In5CuRh6 (Cmmm, orthorhombic); r2SCAN; elastic modulus c11: 290 GPa; elastic modulus c12: 99.7 GPa; elastic modulus c13: 139 GPa; elastic modulus c22: 287 GPa; elastic modulus c23: 138 GPa; elastic modulus c33: 248 GPa
ZnPt2Pd3 (Cmmm, orthorhombic); r2SCAN; elastic modulus c11: 262 GPa; elastic modulus c12: 185 GPa; elastic modulus c13: 181 GPa; elastic modulus c22: 255 GPa; elastic modulus c23: 165 GPa; elastic modulus c33: 255 GPa
Zn2Ni4Sr3 (C2/m, monoclinic); r2SCAN; elastic modulus c11: 90.0 GPa; elastic modulus c12: 29.0 GPa; elastic modulus c13: 29.2 GPa; elastic modulus c22: 120 GPa; elastic modulus c23: 37.7 GPa; elastic modulus c33: 73.6 GPa
SnSm2S5 (Pbam, orthorhombic); r2SCAN; elastic modulus c44: 57.3 GPa; elastic modulus c55: 46.1 GPa; elastic modulus c66: 34.4 GPa